DFT results

At the PET-OMat-S (machine-learned potential) level, Sn substituting for As (site 5 of 6) in In7As6Sb [P1] (1 in 12) shows a substitution energy of 1.07 eV. According to PBEsol, Si on the Ga site (3-fold site) in Ba5Ga5Sn [P-6m2] (1/20 substitution) has a substitution energy of 0.18 eV. At the PBEsol level, H substituting for O (4-fold site) in wolframite-type InVO4 [P2/c] (1 in 32) shows a substitution energy of 2.94 eV. According to r2SCAN, Cl on the S site (site 2 of 8) in ordered AgCd0.5Zn1.5GaS4 [P1] (1/16 substitution) has a substitution energy of 1.25 eV. According to SG4, In substituting for Ge in GeAs2Te4 [R-3m] (1 in 4) (remark: doubtful: it includes the strain energy of another functional's geometry) has a substitution energy of -0.10 eV. According to r2SCAN, Mo on the Si site in Mg2SiO4 [P-3m1] (1/6 substitution) has a substitution energy of 4.95 eV. At the r2SCAN level, In substituting for Cd (site 2 of 2) in Cd2ZnSe3 [P3m1] (1 in 8) shows a substitution energy of 1.00 eV. According to optB86b-vdW, Br on the O site (2-fold site) in benitoite-type BaSi4O9 (1/18 substitution) (remark: doubtful: it includes the strain energy of another functional's geometry) has a substitution energy of 6.99 eV. At the vdW-DF3-opt1 level, Ta on the Ti site in TiZn [P4/mmm] (1/16 substitution) (remark: doubtful: it includes the strain energy of another functional's geometry) shows a substitution energy of 0.38 eV. At the N12 level, Cl on the S site (next to 1 Hg and 3 Zn) in Cd2HgZn3S6 [P3m1] (1/18 substitution) (remark: doubtful: it includes the strain energy of another functional's geometry) shows a substitution energy of 0.87 eV. At the LDA level, Al substituting for Sn in SnZrCl6 [R-3] (1 in 4) (remark: doubtful: it includes the strain energy of another functional's geometry) shows a substitution energy of -0.45 eV. According to LDA, B on the Al site (site 2 of 4) in ordered In0.375Ga0.125Al0.5P [P3m1] (1/12 substitution) (remark: doubtful: it includes the strain energy of another functional's geometry) has a substitution energy of 2.04 eV. At the r2SCAN level, Pb on the In site in TaRu2In [P4/mmm] (1/8 substitution) shows a substitution energy of 1.85 eV. According to r2SCAN+D3(BJ)-ATM+SOC, Zr on the Y site in B2 YIn (1/16 substitution) has a substitution energy of 0.98 eV. At the revTPSS level, V substituting for Cr in CrN2 [P63/mmc] (1 in 18) (remark: doubtful: it includes the strain energy of another functional's geometry) shows a substitution energy of -0.64 eV. According to r2SCAN, Pb on the In site (site 3 of 3) in ordered In0.5Al0.5P [Pm] (1/6 substitution) has a substitution energy of 1.73 eV.